First-principles data

1. splitting of a free CH2FCN molecule into neutral CHFCN and H fragments, parent molecule: fluoroacetonitrile: CCSD(T)//ωB97X-D3(BJ) (remark: not checked against measurements) BDE at 0 K 3.95 eV
2. gas-phase dissociation nBuOH → CH2CH2OH + C2H5, parent molecule: 1-butanol: r2SCAN-D4//ωB97X-D3(BJ) (remark: not checked against measurements) BDE at 0 K 3.32 eV
3. the gas-phase dissociation Ru(EtCp)Me(CO)2 → Ru(EtCp)(CO)2 + CH3: r2SCAN-D4//ωB97X-D3(BJ) (remark: not checked against measurements) BDE at 0 K 2.15 eV
4. the gas-phase dissociation CuCp(N2) → Cu(N2) + Cp: PBE0-D3(BJ)//ωB97X-D3(BJ) (remark: not checked against measurements; a ligand is only loosely held, with no true bond) BDE at 0 K 3.30 eV
5. gas-phase dissociation CH2Ph → Ph + CH2, parent molecule: benzyl radical: r2SCAN-D4//ωB97X-D3(BJ) (remark: not checked against measurements) BDE at 0 K 5.06 eV
6. splitting of a free TeF6 molecule into neutral TeF5 and F fragments: r2SCAN-D4//ωB97X-D3(BJ) (remark: not checked against measurements) BDE at 0 K 4.16 eV
7. splitting of a free SiHFBrI molecule into neutral SiHFBr and I fragments: PBE0-D3(BJ)//ωB97X-D3(BJ) (remark: not checked against measurements) BDE at 0 K 3.18 eV
8. bond breaking in a free AgS molecule to give neutral Ag and S atoms: B2GP-PLYP-D3(BJ)//ωB97X-D3(BJ) (remark: not checked against measurements) BDE at 0 K 2.22 eV